First-principles data

Q: What does r2SCAN give for LaPtSi2 in #63?
A: The formation energy is -1.10 eV per atom.

Q: What does r2SCAN give for Li3MnO3 in #136?
A: The formation energy is -2.09 eV per atom.